DFT results

Task: estimate the DFT-r2SCAN result for LaTbAl4 (F-43m).
Answer: atomic volume 21.3 Å³/atom

Task: estimate the r2SCAN+rVV10 result for Sn2OIF (Cmme).
Answer: computed electronic band gap 1.66 eV